Simulation summary

Cd3SnTe4 in I-42m was studied in PBEsol, where its directionally averaged hole effective mass (harmonic mean) equals 0.587 m_0.
Within rSCAN, Ca2MgAl2Se6 in P1 is found to have a directionally averaged hole effective mass (harmonic mean) of 1.793 m_0.
Ti2Pt2InSb in I-42d was studied in LDA, where its directionally averaged hole effective mass (harmonic mean) equals 0.846 m_0.
Within r2SCAN, BaSrCaAs2 in Cmc21 is found to have a directionally averaged hole effective mass (harmonic mean) of 0.610 m_0.
Na4AgI5 in Immm was studied in PBEsol, where its directionally averaged hole effective mass (harmonic mean) equals 1.181 m_0, its VRH shear modulus G equals 9.48 GPa, its VRH-averaged elastic modulus E equals 24.65 GPa, its Poisson's ratio from the Hill-averaged bulk and shear moduli equals 0.301 and its polycrystalline longitudinal sound velocity equals 2.745 km s⁻¹.
Na3LiH4 in Pm-3m was studied in LDA, where its directionally averaged hole effective mass (harmonic mean) equals 0.908 m_0, its VRH shear modulus G equals 26.03 GPa, its VRH-averaged elastic modulus E equals 60.53 GPa, its highest Gamma-point phonon wavenumber of the calculated cell equals 940.9 cm⁻¹, its Poisson's ratio from the Hill-averaged bulk and shear moduli equals 0.163 and its polycrystalline longitudinal sound velocity equals 6.765 km s⁻¹.
AlVO4 in F-43m was studied in SCAN+rVV10 (remark: doubtful), where its directionally averaged hole effective mass (harmonic mean) equals 1.796 m_0.
Within LDA, SrSiN2 in I-42d is found to have a directionally averaged hole effective mass (harmonic mean) of 1.234 m_0.
Ag2ZnSiS2Se2 in Fmm2 was studied in r2SCAN, where its directionally averaged hole effective mass (harmonic mean) equals 0.720 m_0.
Ag3In2GaO6 in C2/m was studied in OFR2 (remark: doubtful), where its directionally averaged hole effective mass (harmonic mean) equals 0.849 m_0.
Within optPBE-vdW, Ge2Nb2O7 in C2/m is found to have a directionally averaged hole effective mass (harmonic mean) of 1.055 m_0.
Within r2SCAN+D3(BJ), BaZrSi2O7 in C2 (remark: doubtful) is found to have a directionally averaged hole effective mass (harmonic mean) of 2.027 m_0.
AlHfNbO6 in P-31c was studied in r2SCAN, where its directionally averaged hole effective mass (harmonic mean) equals 0.988 m_0.
SnZnSe2 in R3m was studied in rev-vdW-DF2, where its directionally averaged hole effective mass (harmonic mean) equals 0.351 m_0, its VRH shear modulus G equals 13.71 GPa, its VRH-averaged elastic modulus E equals 34.88 GPa, its C11 equals 71.37 GPa and its C12 equals 23.94 GPa.
CsCuC2 in P4/mmm was studied in PBEsol (remark: doubtful), where its directionally averaged hole effective mass (harmonic mean) equals 0.763 m_0.
Within BLYP, Na2CdSe2 in P3m1 is found to have a directionally averaged hole effective mass (harmonic mean) of 0.305 m_0.
Within r2SCAN, Ba2Mg2SeS3 in Pmm2 is found to have a directionally averaged hole effective mass (harmonic mean) of 0.657 m_0, a highest Gamma-point phonon wavenumber of the calculated cell of 334.1 cm⁻¹ and a BaMgS2–BaMgSe2 mixing energy (Pmmn endmembers as reference) of -11.19 meV per atom.
Within MN15-L, MgHgSi2Sb4 in I-4 is found to have a directionally averaged hole effective mass (harmonic mean) of 0.175 m_0.
K2NaOBr in P4/mmm was studied in GAM (remark: doubtful), where its directionally averaged hole effective mass (harmonic mean) equals 1.433 m_0.
TlHIBr in Ima2 was studied in PBEsol, where its directionally averaged hole effective mass (harmonic mean) equals 0.426 m_0, its VRH shear modulus G equals 6.67 GPa, its VRH-averaged elastic modulus E equals 17.46 GPa, its highest Gamma-point phonon wavenumber of the calculated cell equals 1113 cm⁻¹, its TlHBr2–TlHI2 mixing energy (I4/mcm endmembers as reference) equals 1.769 meV per atom and its Poisson's ratio from the Hill-averaged bulk and shear moduli equals 0.308.
Within PBEsol, KRbNaInF6 in F-43m (remark: doubtful) is found to have a directionally averaged hole effective mass (harmonic mean) of 3.393 m_0.
Na2ZnSiS2Se2 in Fmm2 was studied in PBEsol (remark: doubtful), where its directionally averaged hole effective mass (harmonic mean) equals 0.836 m_0.
Within PBEsol+D3(BJ), Cs3H2F in P-3m1 is found to have a directionally averaged hole effective mass (harmonic mean) of 1.476 m_0.
Within TASK, aluminum arsenate (AlAsO4) in Cmmm is found to have a directionally averaged hole effective mass (harmonic mean) of 1.284 m_0.